DFT results

crystal	space group	system	theory	mean distance from O to 2 C neighbours (for the defect's O) [Å]	bond length Be-O (at the defect) [Å]
C	Fd-3m	Be on C's site next to O on C's site, charge -1, Cs symmetry	RPBE at r2SCAN's lattice	1.464	1.615